First-principles data

Compound  System  Functional  Remark  Bond length of the newly formed C–Zr bond in the product state [angstrom]
(100)-oriented β-ZrF4 surface  ligand transfer F* + Al(C2H5)3 → C2H5* + AlF(C2H5)2, which hands C2H5 to a top Zr atom (originally bonded to 6 F), surface unit cell of 1.54 nm²  r2SCAN+rVV10  the product has a lower form  2.23